Simulation summary

According to HSE, a free-standing 2H-MoS2 monolayer containing P_S next to V_S in the opposite S sublayer (remark: such sites, shapes and spins missed their lab check) has a total magnetic moment (spin only) in charge state -1 of 0.0 μ_B, a P–Mo bond length to the nearest neighbor (q = -1) of 2.40 Å and a Bader partial charge on the P atom, cell charge -1 of -0.47 e.